First-principles data

## Li2 Mg2 N1 O9 P3 (space group P2<sub>1</sub>3), substitutional sulfur on the oxygen site (SO), 12b site (0.01, 0.89, 0.21), in equilibrium with the compound's decomposition products
r²SCAN with HSE06 band edges results
remark: further charges may be stable
formation energy at the VBM for charge state +1: -0.87 eV
formation energy at the VBM for charge state 0: 0.77 eV